Computed values

| Formula | Symmetry | measured | Theory | Bulk modulus [GPa] |
|---|---|---|---|---|
| Mg3NiSi2O8 | Pmc21 | - | rigid-ion Morse (force field) | 126 |
| elemental rhodium | - | bulk modulus = 282 GPa (298 K) | PBE | 258 |